## Ba3V4O13 [C2/c], bromine atom occupying an oxygen lattice site (site 1 of 7), 1 in every 26 substituted
r2SCAN+D3(BJ) results
remark: doubtful: it includes the strain energy of another functional's geometry
energy of substitution: 3.92 eV